1. amorphous InGaZnO$_{4}$ with a low mass density of 5.53 g cm⁻³, Ga atom (bonded to 4 O at 1.79 to 1.86 Å), defect-free, quenched sample 7: HSE06 on r2SCAN geometries (remark: such values missed their lab check; a learned potential made the glass; the sign means little, as η is near 1) quadrupole coupling C_Q of ⁷¹Ga 19.5 MHz